Simulation summary

DFT-r2SCAN run on orthorhombic NiPtSi2 (Pmc21), +1.2% uniaxial strain along [010] finished: D(E) averaged from about 0.2 eV below to about 0.2 eV above E_F = 0.251 states/eV per atom, energy relative to the unstrained structure = 1.247 meV atom⁻¹, stress along the uniaxial loading direction (positive for tension) = 2.327 GPa
vdW-DF-C09 run on ilmenite TiFeO3 (R-3), +3% biaxial strain in the (0001) plane, other dimensions held finished: D(E) averaged from about 0.2 eV below to about 0.2 eV above E_F = 0.502 states/eV per atom, spin polarization around the Fermi energy = -100 %, largest local magnetic moment (spin contribution) = 3.632 Bohr magnetons [lab value: unstrained TiFeO3 (R-3): ordered moment 4 μB (for Fe, approximate, neutron diffraction)]
PBE+D3(BJ) run on MoReTe4 (P-6m2) finished: D(E) averaged from about 0.2 eV below to about 0.2 eV above E_F = 0.564 states/eV per atom, spin polarization around the Fermi energy = 24.33 %, largest local magnetic moment (spin contribution) = 0.491 Bohr magnetons
DFT (LDA) run on NbP (Fm-3m) finished: D(E) averaged from about 0.2 eV below to about 0.2 eV above E_F = 0.706 states/eV per atom
SCAN run on cubic germanium selenide (F-43m) finished: D(E) averaged from about 0.2 eV below to about 0.2 eV above E_F = 0.146 states/eV per atom
DFT-r2SCAN run on tetragonal CMo2NTi2 (I-4m2), at 3 GPa finished: D(E) averaged from about 0.2 eV below to about 0.2 eV above E_F = 0.803 states/eV per atom
DFT-PBE run on cubic Cu3MgO4 (P-43m), at 12 GPa (remark: doubtful) finished: D(E) averaged from about 0.2 eV below to about 0.2 eV above E_F = 0.841 states/eV per atom, spin polarization around the Fermi energy = -29.74 %
LDA (VWN) run on cubic AuLi3 (Fm-3m) finished: D(E) averaged from about 0.2 eV below to about 0.2 eV above E_F = 0.338 states/eV per atom, average Fermi velocity = 7.056 10⁵ m/s
SCAN run on TaReSe3Te (P3m1), at 3 GPa finished: D(E) averaged from about 0.2 eV below to about 0.2 eV above E_F = 0.568 states/eV per atom
revPBE run on cubic tetranickel nitride (P-43m) finished: D(E) averaged from about 0.2 eV below to about 0.2 eV above E_F = 0.908 states/eV per atom
DFT-PBEsol run on CsCl-type lithium auride, +3% biaxial strain in the (111) plane, other dimensions held finished: D(E) averaged from about 0.2 eV below to about 0.2 eV above E_F = 0.236 states/eV per atom, average Fermi velocity = 11.11 10⁵ m/s, energy relative to the unstrained structure = 12.79 meV atom⁻¹, average in-plane stress (σ_xx + σ_yy)/2 (tensile > 0) = 4.369 GPa
DFT (LDA) run on INTa, nanosheet finished: D(E) averaged from about 0.2 eV below to about 0.2 eV above E_F = 0.482 states/eV per atom
PW91 run on Pt2SbAs (P-6m2), +2% biaxial strain in the (0001) plane (remark: doubtful: the average over energy may be far from the value at the Fermi level itself, and can even change the other way) finished: D(E) averaged from about 0.2 eV below to about 0.2 eV above E_F = 0.464 states/eV per atom
AM05 run on TiNbN2 (C2/m), -1.5% uniaxial strain along [010] finished: D(E) averaged from about 0.2 eV below to about 0.2 eV above E_F = 0.419 states/eV per atom, energy relative to the unstrained structure = 2.761 meV atom⁻¹, stress along the uniaxial loading direction (positive for tension) = -5.684 GPa
LAK run on trigonal Rh3Si2 (P-3m1), +1% biaxial strain in the (0001) plane finished: D(E) averaged from about 0.2 eV below to about 0.2 eV above E_F = 0.242 states/eV per atom, energy relative to the unstrained structure = 2.531 meV atom⁻¹, average in-plane stress (σ_xx + σ_yy)/2 (tensile > 0) = 2.896 GPa
PBE+D3(BJ) run on trigonal ordered NbS0.5Se0.5Te (P3m1) finished: D(E) averaged from about 0.2 eV below to about 0.2 eV above E_F = 1.058 states/eV per atom
PBEsol+D3(BJ) run on orthorhombic PbSiSn2 (Pmm2), +1.5% biaxial strain in the (001) plane, other dimensions held (remark: doubtful) finished: D(E) averaged from about 0.2 eV below to about 0.2 eV above E_F = 0.150 states/eV per atom
optB88-vdW run on tetragonal O6RuSr2Ti (P4/mmm) finished: D(E) averaged from about 0.2 eV below to about 0.2 eV above E_F = 0.361 states/eV per atom, spin polarization around the Fermi energy = 20.57 %, largest local magnetic moment (spin contribution) = 0.451 Bohr magnetons
GFN1-xTB (tight binding) run on trigonal C4MoSi3 (P3m1) finished: D(E) averaged from about 0.2 eV below to about 0.2 eV above E_F = 0.427 states/eV per atom, VRH shear modulus G = 65.89 GPa, isotropic Young's modulus in the Voigt–Reuss–Hill (VRH) scheme = 174.3 GPa, elastic modulus C11 = 297.0 GPa, elastic modulus C12 = 130.1 GPa, elastic modulus C13 = 76.37 GPa
DFT-r2SCAN run on CsCl-type AlRu, -3% uniaxial strain along [111] finished: D(E) averaged from about 0.2 eV below to about 0.2 eV above E_F = 0.728 states/eV per atom, average Fermi velocity = 5.948 10⁵ m/s, energy relative to the unstrained structure = 14.35 meV atom⁻¹, stress along the uniaxial loading direction (positive for tension) = -11.95 GPa
LAK run on ScZnTlC2 (P-4m2), at 15 GPa (remark: doubtful) finished: D(E) averaged from about 0.2 eV below to about 0.2 eV above E_F = 0.041 states/eV per atom
DFT-PBE run on orthorhombic As2CoFe (Pmn21), +2.4% biaxial strain in the (001) plane, other dimensions held (remark: doubtful) finished: D(E) averaged from about 0.2 eV below to about 0.2 eV above E_F = 0.398 states/eV per atom
DFT-PBE run on IrAl3 (P-6m2) finished: D(E) averaged from about 0.2 eV below to about 0.2 eV above E_F = 0.400 states/eV per atom
DFT-PBE run on orthorhombic Cl3P3Sr2Zr2 (Amm2), at 2 GPa finished: D(E) averaged from about 0.2 eV below to about 0.2 eV above E_F = 0.101 states/eV per atom
DFT-PBE run on trigonal CoMnRu2 (P3m1) finished: D(E) averaged from about 0.2 eV below to about 0.2 eV above E_F = 1.181 states/eV per atom, average Fermi velocity = 3.298 10⁵ m/s, spin polarization around the Fermi energy = 7.37 %, largest local magnetic moment (spin contribution) = 0.615 Bohr magnetons
DFT-r2SCAN run on Hg2WO4 (I4/mmm), on the lattice of Hg2CrO4 finished: D(E) averaged from about 0.2 eV below to about 0.2 eV above E_F = 0.316 states/eV per atom
SCAN run on cubic BiPd2Zn (Fm-3m) finished: D(E) averaged from about 0.2 eV below to about 0.2 eV above E_F = 0.285 states/eV per atom, average Fermi velocity = 8.157 10⁵ m/s
LDA (VWN) run on GeGa2Te4 (R-3m) finished: D(E) averaged from about 0.2 eV below to about 0.2 eV above E_F = 0.428 states/eV per atom
GFN1-xTB (tight binding) run on monoclinic ordered Sn0.5Si1.5GeC (Pm), +1.6% biaxial strain in the (010) plane, other dimensions held finished: D(E) averaged from about 0.2 eV below to about 0.2 eV above E_F = 0.042 states/eV per atom, energy relative to the unstrained structure = 7.142 meV atom⁻¹, average in-plane stress (σ_xx + σ_yy)/2 (tensile > 0) = 4.044 GPa
DFT-PBEsol run on PbSiGe2 (P3m1), -2.4% uniaxial strain along [1-100], other dimensions held (remark: doubtful: the k-mesh, or the interpolation on it, may be too coarse) finished: D(E) averaged from about 0.2 eV below to about 0.2 eV above E_F = 0.145 states/eV per atom
SCAN run on monoclinic CN2Nb4Ta2 (C2), +0.5% uniaxial strain along [001] finished: D(E) averaged from about 0.2 eV below to about 0.2 eV above E_F = 0.306 states/eV per atom
optB88-vdW run on tetragonal CaClMoSe2 (I-4m2) finished: D(E) averaged from about 0.2 eV below to about 0.2 eV above E_F = 0.570 states/eV per atom